Computed values

| crystal | space group | method | Drude plasma energy ħΩ_p [eV] | root-mean-square Fermi velocity [×10⁵ m/s] | figure of merit ρ_0λ [×10⁻¹⁶ Ω m²] | smallest intraband plasma frequency [eV] | highest plasma frequency ω_p in any direction [eV] | resistivity–mean free path product along the best axis [×10⁻¹⁶ Ω m²] |
|---|---|---|---|---|---|---|---|---|
| orthorhombic ZrCrSi | Pnma | DFT-r2SCAN | 2.73 | 2.80 | 20.4 | 1.35 | 4.28 | 9.11 |